Calculated properties

Q: What does r²SCAN+D3(BJ) give for Ba3CaLa2N4 (Pm)?
A: The mean distance from Ca to its 3 nearest neighbours is 2.470 Å and the mean distance from Ba to its 3 nearest neighbours is 2.686 Å.